CHfN₃Zr₃ (P3m1, no. 156); r2SCAN; mean density of states in a window of roughly ±0.2 eV centred on E_F 0.256 states/eV per atom
AuInNi (Imma, no. 74), +3% [010] uniaxial strain; PBEsol; mean density of states in a window of roughly ±0.2 eV centred on E_F 0.437 states/eV per atom; energy relative to the unstrained structure 3.597 meV atom⁻¹; uniaxial stress (tension positive) 2.227 GPa
CsCl-type MnNi, +1.6% [110] uniaxial strain, lateral dimensions fixed; rSCAN; mean density of states in a window of roughly ±0.2 eV centred on E_F 0.547 states/eV per atom; average band velocity magnitude at E_F 4.131 10⁵ m/s; spin polarization near the Fermi level -41.30 %; maximum local spin moment 3.868 Bohr magnetons
BiLuO₂Y (I4mm, no. 107); rev-vdW-DF2; mean density of states in a window of roughly ±0.2 eV centred on E_F 0.120 states/eV per atom